Simulation summary

bare Ti(0001), etch step HBr(g) → Br (on 3 Ti) + H (on 3 Ti) (HBr breaking its H-Br bond), 1.19 nm² cell | rev-vdW-DF2//r2SCAN+rVV10 (remark: not checked against measurements; its electronic state is in doubt; r2SCAN+rVV10's magnetism here may be an artefact) | product energy with respect to the separated reactants: -3.64 eV
borosilicate glass with 4 B per 15 Si and one extra Li atom, E_F halfway between the valence and conduction band edges | r2SCAN (remark: not checked against measurements; the glass is a bond-switching model) | minimum-energy charge state q: 1 e
Langmuir–Hinshelwood reaction PtF6* + SiI3* → PtF5* + SiFI3* on the Si termination of PtSi(011) (axis convention b < a < c) | RPBE//rev-vdW-DF2 (remark: this method puts whole depositions too far uphill; a pose with a barely broken bond is lower) | ΔE_rxn (species adsorbed separately): -0.83 eV
an isolated pair of neutral Si and Sr atoms, lowest electronic state found, classical scattering by the repulsive part of the potential, Sr striking Si at rest, by laboratory energy | scalar-relativistic r2SCAN (remark: not checked against measurements) | cross-section for nuclear stopping at an energy of 412 eV: 603 eV Å² | cross-section for nuclear stopping at an energy of 1236 eV: 1020 eV Å² | cross-section for nuclear stopping at an energy of 4120 eV: 1620 eV Å² | cross-section for nuclear stopping at an energy of 12359 eV: 2260 eV Å²